DFT results

## monoclinic Au2AgK3As2 in C2/m
r2SCAN meta-GGA results
average electron effective mass: 0.26 m₀

## NbSe2Cl2 in P-1
HSE06+D3 results
remark: doubtful
average electron effective mass: 1.23 m₀

## tetragonal Zn2HgMg2Se5 in I-4m2
PBEsol+D3 results
average electron effective mass: 0.11 m₀

## trigonal GeBiTe3 in P-31m
r2SCAN+D3(BJ) results
remark: doubtful
average electron effective mass: 0.19 m₀

## In4Se3S in P2/m, sheet, 1 layer
DFT-LDA results
average electron effective mass: 0.18 m₀

## RbBaBr3 in Pmmn
HSE06 hybrid DFT results
average electron effective mass: 0.38 m₀

## Hf2ZrSnO8 in P-42m
DFT (PBEsol) results
remark: doubtful: two programs disagree under PBEsol
average electron effective mass: 0.88 m₀

## monoclinic TlLiCl4 in C2/m, nanosheet, 3 layers
rVV10 results
average electron effective mass: 0.44 m₀

## monoclinic Ge2PtS2Te2 in C2/m, nanosheet, 2 layers
rVV10 results
average electron effective mass: 0.19 m₀

## AlGeTe3 in P-31m
vdW-DF-cx results
remark: doubtful
average electron effective mass: 0.11 m₀

## rhombohedral SnPb4SeTe4 in R-3m
optB88-vdW results
remark: doubtful
average electron effective mass: 0.13 m₀

## Cs2GeBr3Cl2I in Cm
AM05 results
average electron effective mass: 0.42 m₀

## monoclinic MgPbAsO4F in C2/c
mBJ results
average electron effective mass: 1.12 m₀

## rhombohedral Bi3GaAl2Cs3H3 in R3
HISS+SOC results
average electron effective mass: 0.06 m₀

## BaCa4Te5 in C2/m
AK13 results
remark: doubtful
average electron effective mass: 0.51 m₀

## cubic Ra3BaTe4 in Pm-3m
HSEsol+SOC results
average electron effective mass: 0.36 m₀

## monoclinic NiMg2Br6 in C2/m, nanosheet, 1 layer
r2SCAN+D3(BJ) results
average electron effective mass: 2.53 m₀

## rhombohedral Y2CBr2 in R-3m, nanosheet, 3 layers
r2SCAN+D3(BJ) results
average electron effective mass: 0.37 m₀

## triclinic SrAs2SeS3 in P1
DFT (PBEsol) results
average electron effective mass: 0.30 m₀

## gamma-H4NBr, nanosheet, 1 layer
r2SCAN+D3(BJ) results
average electron effective mass: 0.55 m₀

## monoclinic N2S3Cl2 in P21, nanosheet, 3 layers
DFT-LDA results
remark: doubtful
average electron effective mass: 1.12 m₀

## tetragonal Tl2PdBr4Cl2 in I4/mmm
r2SCAN meta-GGA results
average electron effective mass: 0.47 m₀

## tetragonal AlIn2PAs2 in I-4m2
TPSS results
average electron effective mass: 0.06 m₀

## Ca2OCl2 in P-3m1
r2SCAN+D3(BJ) results
average electron effective mass: 0.84 m₀